{"formula": "the reaction CH2C* → CHC* + H* on Si/Ti-terminated C54-TiSi2(131) (axes a < b < c)", "xc": "harmonic transition-state theory on r2SCAN+rVV10//rev-vdW-DF2", "remark": "the same calculation in rev-vdW-DF2 missed its lab check on barriers", "log10 of the forward rate constant in s⁻¹ at 200 °C": 3.0, "log10 of the forward rate constant in s⁻¹ at 300 °C": 4.9, "log10 of the forward rate constant in s⁻¹ at 400 °C": 6.2, "lg(k_rev/s⁻¹) at 300 °C, site-normalised, unit coverages": 7.9}
{"formula": "the reaction Al(CH3)2* + TiBr4* → Al(CH3)2Br* + TiBr3* on Al-terminated γ-TiAl(110)", "xc": "harmonic transition-state theory on RPBE//rev-vdW-DF2", "remark": "may include the slab's own magnetism", "lg(k_rev/s⁻¹) at 300 °C, site-normalised, unit coverages": 9.8}
{"formula": "CH3CCH/Mo(321)", "xc": "rev-vdW-DF2", "shortest interfacial C–Mo bond, adsorbate C to surface Mo [angstrom]": 2.17, "r_max(C–H), adsorbate-internal bonds [angstrom]": 1.11, "maximum C–C bond distance in the adsorbate [angstrom]": 1.52}
{"formula": "reaction of H2O with SnH3(SiH3) in water to give SiH3(OH) and SnH4", "case": "purely implicit solvation in pure water, undissociated molecules at 1 M", "xc": "LC-ωPBE-D3(BJ)/SMD//B3LYP-D4", "remark": "checked against only a few measurements", "ΔG at 25 °C [kJ mol⁻¹]": -51.2}
{"formula": "two-atom system of uncharged As and Sb in free space", "case": "screened-to-unscreened ratio of the internuclear potential, for the lowest state found", "xc": "scalar-relativistic r2SCAN", "remark": "not checked against measurements", "Coulomb screening function at an internuclear distance of 0.3 Å": 0.125, "Coulomb screening function at an internuclear distance of 0.35 Å": 0.0984, "Coulomb screening function at an internuclear distance of 0.4 Å": 0.0795, "Coulomb screening function at an internuclear distance of 0.45 Å": 0.0630, "Coulomb screening function at an internuclear distance of 0.5 Å": 0.0503, "Coulomb screening function at an internuclear distance of 0.6 Å": 0.0339}
{"formula": "otherwise Cl-passivated Ge(001)-2×1 surface", "case": "reaction SiH4(g) → SiH3* + H* (dissociative adsorption) at the two atoms of one dimer (bare Ge and bare Ge), surface cell area 2.56 nm²", "xc": "HSE06-D3(BJ)//r2SCAN+rVV10 with a ωB97M-V cluster correction", "remark": "r2SCAN+rVV10 missed its lab check on barriers; the adsorbed state is at another site", "activation barrier relative to the adsorbed state [eV]": 0.95, "overall energy barrier (largest rise from any state to a later one) [eV]": 0.95}
{"formula": "amorphous multicomponent oxide with In, Ga and Zn cations in a mole ratio of 1:1:4", "case": "Zn atom (bonded to 5 O; 3.95 Å from the defect) at an O vacancy holding two H (charge 0; as two H on metals; the missing O was bonded to 1 Ga and 2 Zn; nearest metals Zn at 1.8 Å, Zn at 1.9 Å, Ga at 2.4 Å, Zn at 3.3 Å and Ga at 3.3 Å)", "xc": "HSE06 on r2SCAN geometries", "remark": "such values missed their lab check; a learned potential made the glass", "electric quadrupole interaction constant C_Q(⁶⁷Zn) [MHz]": 17.2}
{"formula": "a-SiO2 (4.1 OH/nm²)", "case": "etch step (*O)3SiF + HF(g) + iPrOH(g) → (*O)2SiF2 + *OH + CH3(CH(CH3)(OH))(g) (HF breaking the Si-O back bond, with iPrOH as the proton's relay), Si site with initial bond lengths Si-F 1.58 Å and Si-O 1.60, 1.61, 1.63 Å, breaking the 1.61 Å bond, 1.45 nm² cell", "xc": "transition-state theory on r2SCAN+rVV10", "remark": "this method missed its lab check on barriers; one patch of a glass that a learned potential made; one site of one small amorphous model; the reference surface relaxed to a lower form; the surface is metastable, as it has a lower form", "base-10 logarithm of the first-order rate constant in s⁻¹ for reaction of the adsorbed reactant at 25 °C": -2.0, "base-10 logarithm of the first-order rate constant in s⁻¹ for reaction of the adsorbed reactant at 250 °C": 4.0, "base-10 logarithm of the first-order rate constant in s⁻¹ for reaction of the adsorbed reactant at 600 °C": 7.2}
{"formula": "amorphous Si3N4 with 4.3 NH2 and 4.3 NH per nm²", "case": "reaction N-H* + Mo(C6H6)2 → N-Mo(C6H6)(C6H6·H)*, 1.16 nm² cell", "xc": "r2SCAN+rVV10", "remark": "this method missed its lab check on barriers; a lower path may exist; an approximate top, which may be no true saddle; its edge-sharing tetrahedra may be unusually reactive; one patch of a glass that a learned potential made; the slab has a lower form", "activation energy from the adsorbed state [eV]": 1.82}
{"formula": "clean (0001) surface of ruthenium", "case": "reaction Ru(tmm)(CO)3 → Ru(tmm)(CO)3* (between the inhibitors; Ru(tmm)(CO)3 = tricarbonyl(trimethylenemethane)ruthenium) at a full inhibitor layer of benzaldehyde (bound by benzaldehyde → C7H5O* + ½ H2; 2.5 per nm²), less one molecule per cell,, 10 Pa gas pressure, 1.57 nm² cell", "xc": "transition-state theory on rev-vdW-DF2//r2SCAN+rVV10", "remark": "not checked against measurements; from a constrained structure, not a true saddle; the inhibitors move aside, over an unknown barrier; the top may be a constrained point on the way into the layer; with estimated vibrations", "log10 of the net rate per site in s⁻¹ at 150 °C, ignoring competing reactions": -1.5, "log10 of the net rate per site in s⁻¹ at 250 °C, ignoring competing reactions": -1.5, "log10 of the net rate per site in s⁻¹ at 350 °C, ignoring competing reactions": -1.5}
{"formula": "F adsorbed on clean Cu(110), coverage 8.4 nm⁻²", "case": "surface unit cell of 0.72 nm²", "xc": "r2SCAN+rVV10", "remark": "from a provisional projection", "average F–Cu ICOHP of added F bonded to 2 Cu [eV]": -1.76, "avg. F-Cu bond order from ICOBI, added F on 2 Cu": 0.19}
{"formula": "Si-N cleavage reaction in silicon nitride wet etching by aqueous HF2⁻ (model cluster Si(NHSiH3)2(OH)-NHSiH3)", "case": "explicit solvation by 3 further H2O, 1 mol dm⁻³ etchant, by an associative mechanism", "xc": "ωB97M-V/C-PCM//B3LYP-D4", "remark": "this method missed its lab check", "relative free energy of the product complex (PC) at 25 °C, with the sum of the isolated reactants set to zero [kJ mol⁻¹]": -28.3}
{"formula": "adsorbate-free W(110) against non-crystalline Si3N4 with 4.3 NH2 and 4.3 NH per square nanometre", "case": "initial uptake of tetrakis(dimethylamido)hafnium after the inhibitor (diethylamino)trimethylsilane (100 Pa; a full layer wherever it stays), partial pressure of the precursor: 10 Pa", "xc": "transition-state theory on rev-vdW-DF2//r2SCAN+rVV10 (no better than guessing on published processes)", "remark": "this method missed its lab check on sticking probabilities; first steps on ideal surfaces, not a film's selectivity; one patch of a glass that a learned potential made; the slab has a lower form; this approach missed its lab check on selectivity; uptake on W(110) may be too high", "log10 of the uptake selectivity for W(110) over Si3N4 (ratio of rates) at 150 °C": -15.8, "log10 of the uptake selectivity for W(110) over Si3N4 (ratio of rates) at 250 °C": -12.8, "log10 of the uptake selectivity for W(110) over Si3N4 (ratio of rates) at 350 °C": -10.8}
{"formula": "aqueous conversion of [CoF3(OH)(H2O)2]⁻ (octahedral, singlet) to [CoF3(OH)]⁻ (tetrahedral, quintet)", "case": "any H2O consumed or released counted as liquid water", "xc": "ωB97M-V/SMD//B3LYP-D4 with no outer waters", "remark": "not checked against measurements; a species may have a lower form", "standard Gibbs energy change at 25 °C [kJ mol⁻¹]": -20.6}
{"formula": "sinoite (Si2N2O)", "case": "H_i-C_N complex, charge -1, spin 1/2, about C1 symmetry, nucleus: C with 1 H at 1.76 Å and 3 Si at 1.77 to 1.78 Å, part of the defect, 1.76 Å from the atom with the most spin", "xc": "HSE06 hybrid DFT", "remark": "this charge is never the stable one", "¹³C hyperfine tensor eigenvalue with the smallest absolute value [MHz]": 24.6, "middle principal component of the carbon-13 HFC tensor (ordered by magnitude) [MHz]": 24.8, "largest-magnitude principal value of the ¹³C hyperfine tensor [MHz]": 122, "part of the ¹³C hyperfine constant a_iso due to core-electron spin polarization [MHz]": -37.1}
{"formula": "Ga2O3 in the amorphous phase", "case": "Ga atom (bonded to 4 O at 1.85 to 1.90 Å) (the lower in coupling of 2 such), pristine, quenched model 2", "xc": "r2SCAN meta-GGA", "remark": "such values missed their lab check; a learned potential made the glass", "⁷¹Ga quadrupole coupling constant (C_Q) [MHz]": 15.6, "asymmetry parameter η of the electric field gradient tensor": 0.38}
{"formula": "CHCC* fragmentation step giving CH* + C2* on a CoSi2(110) slab with an Co/Si mixed termination", "xc": "optB88-vdW//rev-vdW-DF2", "remark": "not checked against measurements", "ΔE of reaction with adsorbates at infinite separation [eV]": 0.46}
{"formula": "a-Al2O3 (7.2 OH/nm²)", "case": "H2 adsorbed on a full inhibitor layer of butylphosphonic acid (bound by BuPO3H2 + OH* → PC4H10O3* + H2O; 5.4 per nm²), 10 Pa gas pressure, 1.11 nm² cell", "xc": "transition-state theory on HSE06-D3(BJ)//r2SCAN+rVV10", "remark": "r2SCAN+rVV10 missed its lab check on layers' densities and losses; one patch of a glass that a learned potential made; the reference surface relaxed to a lower form; the slab has a lower form", "log10 θ_mol,eq (fractional, non-reactive) at 250 °C": -7.4}
{"formula": "dissociation of adsorbed HCl into adsorbed Cl and H on Si-terminated tetragonal MoSi2(112)", "xc": "r2SCAN+rVV10//rev-vdW-DF2", "remark": "the same calculation in rev-vdW-DF2 missed its lab check", "barrier height from the adsorbed reactant to the transition state [eV]": 0.24, "ETS relative to the gas-phase reactant [eV]": -0.05}
{"formula": "SiGe (F-43m) with Tl replacing 1.56% of the Ge atoms (3.7×10²⁰ cm⁻³)", "case": "ordered alloy, periodically repeated neutral dopants, lattice constants fixed at the undoped r2SCAN values, no SOC", "xc": "TASK on r2SCAN geometries", "remark": "the same calculation in HSE06 missed its lab check", "optical m* for p-type carriers [m₀]": 0.294, "bare plasma energy [eV]": 1.31}
{"formula": "HCHO adsorption complex on clean Ir(111)", "case": "molecular adsorption, coverage 0.98 nm⁻²", "xc": "vdW-DF2", "remark": "at best metastable, as a reacted form is lower in r2SCAN+rVV10", "closest bonding distance of adsorbate C to surface Ir [angstrom]": 2.14}
{"formula": "lanthanum-doped wurtzite Al0.75Sc0.25N (2.08% of cation sites)", "case": "σ = 0, single SQS configuration, Al35Sc12LaN48", "xc": "GGA-PBEsol", "remark": "the same calculation in r2SCAN+rVV10 missed its lab check", "in-plane optical dielectric constant (perpendicular to c)": 5.36, "out-of-plane optical dielectric constant (parallel to c)": 5.59}
{"formula": "HfO2 + 3.12 at.% Cd (cation basis), orthorhombic Pbca, antipolar, with 1.56% of O sites empty to balance the dopant charge", "case": "σ = 0, single SQS configuration, Hf31CdO63", "xc": "GGA-PBEsol", "remark": "not checked against measurements", "energy relative to the polar orthorhombic Pca2_1 phase [meV per formula unit]": -14.8}
{"formula": "hydroxylated monoclinic HfO2(001) with a bridging OH coverage of 7.6 per nm², in which 1.9 OH per nm² have been replaced by Cl", "case": "reaction OH(surface) + 1/2 Cl2(g) → Cl(surface) + 1/2 O2(g) + 1/2 H2(g), surface unit cell of 1.05 nm²", "xc": "r2SCAN+rVV10", "remark": "not checked against measurements", "cumulative average reaction energy up to this coverage, starting from zero [eV]": 1.53}
{"formula": "In-Ga-O in the amorphous phase (In:Ga at. ratio 1:2)", "case": "Ga atom (bonded to 5 O at 1.84 to 2.13 Å), pristine, quenched model 1", "xc": "HSE06 on r2SCAN geometries", "remark": "such values missed their lab check; a learned potential made the glass", "⁷¹Ga quadrupole coupling constant (C_Q) [MHz]": -17.1}
{"formula": "ordered Hf0.5Zr0.5O2", "sg": "Pc, monoclinic", "case": "O_i-O_i complex, polar orthorhombic phase, Hf and Zr in alternate (001) planes, charge -1, spin 1/2, about C1 symmetry, nucleus: O with 1 Zr at 2.06 Å and 2 Hf at 2.07 to 2.18 Å, 2.55 Å from the atom with the most spin", "xc": "DD-PBE0 on HSE06 geometries", "remark": "this charge is never the stable one", "isotropic ¹⁷O hyperfine constant A_iso [MHz]": -4.90, "anisotropic ¹⁷O hyperfine coupling constant b (A∥ = a + 2b) [MHz]": -4.71, "oxygen-17 quadrupole coupling constant (QCC) [MHz]": 1.73, "integrated spin magnetization in the atom's Voronoi volume [electrons]": 0.025}
{"formula": "bare anatase TiO2(101)", "case": "ordered monolayer of the carboxylic acid C11H5F17O2 (R-COOH → RCOO* + H*, R = 1H,1H,2H,2H-perfluorodecyl, H* on a surface anion)", "xc": "r2SCAN+rVV10 on rev-vdW-DF2 geometries", "remark": "this kind of calculation missed its lab check", "packing density with the lowest energy per molecule among 2.07, 2.58 and 3.45 [molecules/nm²]": 2.07}
{"formula": "adsorbed Zr atom (Zr_ad) on free-standing monolayer 1T-ZrS2", "xc": "rev-vdW-DF2", "remark": "such values missed their lab check", "(0/-) CTL above the VBM [eV]": 1.04, "(0/-) CTL below the CBM [eV]": 0.10, "(0/-1) transition level referenced to vacuum [eV]": -5.55, "(-/2-) CTL above the VBM [eV]": 1.39, "(-/2-) CTL below the CBM [eV]": -0.25, "(-1/-2) transition level referenced to vacuum [eV]": -5.21}
{"formula": "gas-phase dissociation MgH(OEt) → MgH + OEt", "xc": "ωB97M-V//ωB97X-D3(BJ)", "remark": "not checked against measurements; a structure keeps a stray imaginary mode", "BDE at 0 K [eV]": 4.14}
{"formula": "5-layer stack of BN in Ab Bc Ca Ab Ba stacking", "case": "site order: bottom to top, uppercase = anion", "xc": "HSE06 on r2SCAN+rVV10 geometries", "remark": "not checked against measurements", "CBM energy at the M point referenced to the top-surface vacuum level [eV]": -0.997, "projected weight of the lowest-energy conduction band state on layer 1 from the bottom [%]": 2, "projected weight of the lowest-energy conduction band state on layer 2 from the bottom [%]": 8, "projected weight of the lowest-energy conduction band state on layer 3 from the bottom [%]": 24, "projected weight of the lowest-energy conduction band state on layer 4 from the bottom [%]": 43, "projected weight of the lowest-energy conduction band state on layer 5 from the bottom [%]": 23}
{"formula": "Si substituting for Ni at the Σ3 (112)[1-10] symmetric tilt grain boundary in CsCl-type NiAl", "case": "1.24 solute atoms per nm²", "xc": "r2SCAN meta-GGA", "remark": "not checked against measurements", "segregation energy relative to the equivalent site in bulk NiAl (negative if bound), most stable site [eV]": -0.60}
{"formula": "(110)-oriented silicon in which every top surface atom carries one H atom", "case": "etch step (*Si)(*SiH)2SiBr + HF(g) → (*Si)(*SiH)SiBrF + *SiH2 (HF breaking the Si-Si chain bond), 1.25 nm² supercell", "xc": "rev-vdW-DF2//r2SCAN+rVV10", "remark": "r2SCAN+rVV10 missed its lab check on barriers", "activation barrier relative to the adsorbed reactants [eV]": 2.12, "TS energy relative to isolated reactants [eV]": 1.90, "reverse barrier [eV]": 1.51}